Calculated properties

Formula; Symmetry; Case; experiment; Method; Calculated energy gap [eV]
Ag₂CdGeS₄; I4̄, tetragonal; on the lattice of Ag2ZnGeS4; unstrained Ag2CdGeS4 (orthorhombic): band gap 2.32 eV; HSE06; 2.10
Ag₂Al₃Cu₃; R32, rhombohedral; -; -; HSE06; 0.00